Q: What does r2SCAN+rVV10 give for a surface Al atom (bonded to 3 N, and to Cl of the adsorbate; level with the adsorbate-free surface's top heavy atom) beside reacted SiHCl3 (split into Cl2HSi (on Al and N) and Cl (on Al)) on clean AlN(10-10) (coverage = 1.08/nm2) (remark: other products may be lower)?
A: The d_min(Al–N) is 1.85 Å, the max. Al-N bond distance is 1.98 Å and the length of the Al-Cl bond to the adsorbed species is 2.16 Å.